compound & space group & case & theory & calculated Eg (direct) [eV] \\
\hline
MgCd3S2Se2 & Cm & (010) surface, 4.2 Å film & GGA-PBEsol & 2.285 \\